Calculated properties

crystal, method, remark, result
Fm-3m TiN(100) on C2/m SrBi2O4(100), r2SCAN+rVV10 with HSE06 band edges, this method failed a lab check: a barrier's change between two metals on one substrate, Schottky barrier to the conduction band 0.203 eV; Schottky barrier to the valence band 3.33 eV
"orthorhombic Pd2B (010) on cubic Cu (100), lattice match 2", r2SCAN+rVV10, -, ideal work of separation 2.76 J/m2; shortest distance across the interface 2.43 Å; work function difference (Pd2B minus Cu) -0.0519 eV
Pt(111) on ThO2(110) (fluorite structure), r2SCAN+rVV10, this method failed a lab check: a work of adhesion's change between two substrates, "ideal work of separation 1.35 J/m2; min(W_sep, 2γ_metal) 1.35 J/m2; angle of contact 111 deg"
junction between β-Al1.5Ga0.5O3 and β-Al1.5In0.5O3 (substrate: β-Al0.75Ga1.25O3(001)), a dielectric-dependent hybrid + spin-orbit coupling, this method failed a lab check: barrier for holes, valence band offset of β-Al1.5Ga0.5O3 with respect to β-Al1.5In0.5O3 -0.129 eV
cubic CeO2 (110) on tetragonal InGaP2 (112) [zincblende (110)], r2SCAN+rVV10, -, ideal work of separation 1.42 J/m2; shortest distance across the interface 1.89 Å; interface dipole potential step ΔV -1.88 eV
cubic Au (110) on tetragonal InGaP2 (100) [zincblende (110)], r2SCAN+rVV10, -, shortest distance across the interface 2.35 Å; interface dipole potential step ΔV 0.418 eV
junction between Si0.6875Ge0.3125 and Si0.46875Ge0.53125 (substrate: Si(001)), HSE06 + spin-orbit coupling, -, conduction band offset of Si0.46875Ge0.53125 with respect to Si0.6875Ge0.3125 0.0872 eV; valence band offset of Si0.6875Ge0.3125 with respect to Si0.46875Ge0.53125 -0.225 eV; calculated energy gap of Si0.6875Ge0.3125 0.896 eV; calculated energy gap of Si0.46875Ge0.53125 0.758 eV
Pbam Ru5Si3(100) on P63/mmc Ru(10-11), r2SCAN+rVV10, -, ideal work of separation 5.21 J/m2; shortest distance across the interface 2.28 Å; work function difference (Ru5Si3 minus Ru) -0.432 eV